Calculated properties

Task: estimate the r2SCAN+rVV10 result for calcium-doped HfO₂ in the polar Pca2_1 phase, Ca on 3.12% of cation sites with compensating V_O on 1.56% of O sites (epitaxially strained to the (111) plane of the polar phase at -2% biaxial strain, in its own lowest-energy orientation, single Hf₃₁CaO₆₃ SQS).
Answer: mean q_B(Ca) 1.57 e, mean q_B(Hf) 2.72 e and mean q_B(O) -1.36 e

Q: What does r2SCAN+rVV10 give for Ca-substituted m-phase ZrO₂ (P21/c) with a Ca cation fraction of 3.12% and a compensating O-vacancy fraction of 1.56% (epitaxially strained to the (001) plane of the polar phase at +2% biaxial strain, in its own lowest-energy orientation, single Zr₃₁CaO₆₃ SQS)?
A: The mean q_B(Ca) is 1.57 e, the mean q_B(Zr) is 2.68 e and the mean q_B(O) is -1.34 e.